Computed values

HSE06 on r²SCAN geometries (VASP) run on Si (space group P63/mmc), interstitial Li at the I3 (T2) stacking fault on (0001), charge +1, relative to its lowest site in the bulk (remark: not checked against measurements) finished: site energy at 0.0 Å from the fault center with 6 Si neighbors = 0.014 eV
r²SCAN (VASP) run on Ag (space group Fm-3m), interstitial B at the coherent twin boundary on (111), relative to its lowest site in the bulk (remark: not checked against measurements) finished: site energy at 1.2 Å from the fault center with 6 Ag neighbors = -0.061 eV, site energy at 3.6 Å from the fault center with 6 Ag neighbors = -0.001 eV
HSE06 on r²SCAN geometries (VASP) run on CdSe (space group P63mc), S replacing Se at the I2 fault, (0001) plane,, q = 0, with respect to the same defect in the bulk (remark: not checked against measurements) finished: site energy at 0.4 Å from the fault center toward the anion face (cubic stacking) = 0.007 eV, site energy ΔE in a cubic stacking environment, 3.1 Å from the centre of the planar defect towards the cation-terminated face = 0.006 eV, relative defect energy ΔE at a hexagonal (h) site 4.0 Å from the fault mid-plane towards the anion-polar face = 0.002 eV